Calculated properties

Compound; Space group; Functional; Calculated min. direct gap [eV]
KLi2AuO2; Imm2; HSE06@PBE; 2.339